First-principles data

Compound, Space group, Theory, Result, experiment
silver tetrafluoroborate, Pnma, HSE, computed E_g^dir 5.36 eV; computed fundamental gap including spin–orbit effects 5.23 eV; computed minimum vertical band gap in the presence of SOC 5.23 eV, -
Li4SiSe4, Cmcm, r²SCAN, computed E_g^dir 2.65 eV, -
InBi₂K₃S₆, C2/m, HSE, computed E_g^dir 2.53 eV; computed fundamental gap including spin–orbit effects 1.94 eV; computed minimum vertical band gap in the presence of SOC 1.99 eV, -
K3PbCu2F9, P-3m1, HSE, computed E_g^dir 2.66 eV, -
Ba(O2)F, Cm, HSE, computed E_g^dir 2.19 eV, -
strontium metaphosphate, P2₁, HSE, computed E_g^dir 7.70 eV; computed fundamental gap including spin–orbit effects 7.67 eV, SrP2O6 (amorphous): optical gap 6.8 eV (VUV transmission edge)
KAg2GeF8, P-1, HSE, computed E_g^dir 1.39 eV, -
ThAg₂Rb₂Te₄, C2/m, HSE, computed E_g^dir 1.19 eV; computed fundamental gap including spin–orbit effects 1.09 eV; computed minimum vertical band gap in the presence of SOC 1.09 eV, -
Mn₂PbKBr₈, P3̄, HSE, computed E_g^dir 0.29 eV, -
ZrTeS, C2/m, HSE, computed E_g^dir 0.69 eV; computed fundamental gap including spin–orbit effects 0.13 eV; computed minimum vertical band gap in the presence of SOC 0.59 eV, -
GaNiZrLi, F4̄3m, HSE, computed E_g^dir 1.53 eV; computed fundamental gap including spin–orbit effects 1.10 eV, -
BaCuAs, P213, HSE, computed E_g^dir 1.70 eV; computed fundamental gap including spin–orbit effects 1.37 eV, -